DFT results

formula, system, functional, remark, result
N-for-C substitution at the interface of an Ti(0001) film on 4H-SiC(0001), at a coverage of 0.76 × 10¹⁴ atoms cm⁻², r2SCAN, the reference site may not be converged; an idealized interface; this method failed its lab check on Si and Ge, segregation energy (from the interior of 4H-SiC) -0.97 eV
P substituting for Si at the NiSi(100)/Si(111) interface, at a coverage of 1.3 × 10¹⁴ atoms cm⁻², HSE06, the contact is strongly strained; the reference site may not be converged; an idealized interface; the same calculation in r2SCAN failed its lab check, segregation energy (from the interior of Si) -0.81 eV; segregation energy (from the interior of NiSi) -0.56 eV; partition energy (inside NiSi less inside Si) -0.25 eV
H interstitial at the interface between Ge and the Si(111) substrate, at a coverage of 1.95 × 10¹⁴ atoms cm⁻², HSE06, -, segregation energy (from the interior of Si) -0.04 eV; segregation energy (from the interior of Ge) -0.04 eV; partition energy (inside Ge less inside Si) 0.00 eV
Te in place of Sb at the interface of InAs on GaSb(001), 1.33×10¹⁴ per cm², HSE06, -, segregation energy (from the interior of GaSb) -0.16 eV
Si(001)/NiSi2(001) heterointerface with B atoms occupying Si sites, at a coverage of 1.69 × 10¹⁴ atoms cm⁻², HSE06, a nearly equal site gives another shift; the reference site may not be converged; an idealized interface; the same calculation in r2SCAN failed its lab check, segregation energy (from the interior of Si) -0.82 eV; segregation energy (from the interior of NiSi2) -1.04 eV; partition energy (inside NiSi2 less inside Si) 0.22 eV
interfacial In_Ge or In_Si defect in the Si0.75Ge0.25/Si(001) heterostructure, at a coverage of 0.84 × 10¹⁴ atoms cm⁻², r2SCAN, the alloy is an ordered stand-in, segregation energy (from the interior of Si) -0.11 eV; segregation energy (from the interior of Si0.75Ge0.25) 0.06 eV
Ge substituting for Si at the Er3Si5(11-21)/Si(001) interface, at a coverage of 0.42 × 10¹⁴ atoms cm⁻², r2SCAN, an idealized interface; this method failed its lab check, segregation energy (from the interior of Si) -0.24 eV; segregation energy (from the interior of Er3Si5) -0.19 eV; shift of the electron barrier (doped less clean) 0.00 eV
Si(001)/NiSi2(001) heterointerface with Se atoms occupying Si sites, at a coverage of 1.69 × 10¹⁴ atoms cm⁻², r2SCAN, a lone dopant may differ; an idealized interface; this method failed its lab check, segregation energy (from the interior of Si) -0.40 eV; segregation energy (from the interior of NiSi2) -0.72 eV; partition energy (inside NiSi2 less inside Si) 0.32 eV; shift of the electron barrier (doped less clean) -0.03 eV
Mg in place of Ga at the interface of Pt(001) on GaN(0001), 1.42×10¹⁴ per cm², HSE06, the reference site may not be converged; a lone dopant may differ; an idealized interface; the same calculation in r2SCAN failed its lab check on Si and Ge, segregation energy (from the interior of GaN) -0.96 eV
Sn substituting for Si at the MoSi2(001)/Si(110) interface, at a coverage of 0.8 × 10¹⁴ atoms cm⁻², r2SCAN, the contact is strongly strained; an idealized interface; this method failed its lab check, segregation energy (from the interior of Si) -0.59 eV; segregation energy (from the interior of MoSi2) -1.82 eV
interstitial copper atom at the interface of In0.5Al0.5As grown on (001)-oriented In0.5Ga0.5As, at a coverage of 1.44 × 10¹⁴ atoms cm⁻², HSE06, -, segregation energy (from the interior of In0.5Ga0.5As) 0.10 eV; segregation energy (from the interior of In0.5Al0.5As) -0.01 eV; partition energy (inside In0.5Al0.5As less inside In0.5Ga0.5As) 0.11 eV
substitutional Al impurity (Ge or Si site) at the SiO2/Si0.75Ge0.25(001) interface, at a coverage of 1.66 × 10¹⁴ atoms cm⁻², HSE06, an idealized interface; this method failed its lab check, segregation energy (from the interior of Si0.75Ge0.25) -0.90 eV